DFT results

Task: estimate the LDA on r2SCAN+rVV10 geometries result for a freestanding ZrO₂ membrane with (1̄11) faces and 6 cation layers, derived from the monoclinic P21/c polymorph (2 H₂O on each face, 2 Al_Zr + 1 V_O per 44 Å² cell, dopants in the surface cation layer) (remark: the same calculation in r2SCAN+rVV10 missed its lab check; includes a lasting rearrangement of the host).
Answer: E_seg (referenced to the film center, negative if favorable) -1.076 eV per Al

Q: What does r2SCAN on r2SCAN+rVV10 geometries give for a substrate-free HfO₂ film with a thickness of 6 cation layers, cut parallel to the (010) plane of the polar Pca21 crystal (polar axis c, 2×1 cell, bare, doped with 1 Al for Hf and 1 interstitial H per 53 Å² cell, dopants in the second cation layer at the face with the higher vacuum level before doping) (remark: the same calculation in r2SCAN+rVV10 missed its lab check)?
A: The E_seg (referenced to the film center, negative if favorable) is -0.874 eV per Al.